{"formula": "Ba₂ZnSi", "sg": "Amm2", "xc": "r²SCAN", "states at the Fermi level per eV per atom of its element (Ba 5d)": 0.26, "states at the Fermi level per eV per atom of its element (Zn 3d)": 0.006, "states at the Fermi level per eV per atom of its element (Si 3p)": 0.37}